Simulation summary

| compound | space group | case | theory | remark | result |
|---|---|---|---|---|---|
| Si0.5Ge0.5(100)-(2×1) slab whose dimer atoms each carry one H | - | Cl atom (bonded to Si of the surface) of reacted ClF3 (split into Cl (on Si) and 3 × F (on Si)), θ = 0.82 nm⁻² | r²SCAN on r²SCAN+rVV10 geometries | one random arrangement of the alloy; other products may be lower | Bader charge on Cl in the ground state -0.74 e; Bader charge on Cl in the core-hole state, including the charge of the hole -0.01 e; Bader electrons gained by the adsorbate upon core-hole creation (overestimates the charge transfer) 0.28 |
| C49 TiSi2 | Cmcm | (100) top surface, current in that plane and perpendicular to [001], single crystal with fully diffuse surfaces | r²SCAN + a Boltzmann size-effect model | not checked against measurements; its bulk resistivity comes from a calculation that missed its lab check | electrical resistivity as a 5 nm thin film at 295 K 79.6 μΩ-cm; electrical resistivity as a 10 nm thin film at 295 K 59.1 μΩ-cm; electrical resistivity as a 20 nm thin film at 295 K 47.8 μΩ-cm |
| transfer of the CH3NC(CH3)NCH2 ligand from adsorbed Rh(CH3NC(CH3)NCH2) to the Rh(111) surface, giving Rh* and CH3NC(CH3)NCH2* | - | - | optB88-vdW//rev-vdW-DF2 | the same calculation in rev-vdW-DF2 missed its lab check | forward activation barrier from the adsorbed reactant 0.27 eV |
| the gas-phase dissociative electron attachment e⁻ + BH2(vinyl) → BH2⁻ + C2H3 | - | - | CCSD(T)//ωB97X-D3(BJ) | not checked against measurements; a ground state's spin is unsure | thermochemical threshold at 0 K 4.72 eV |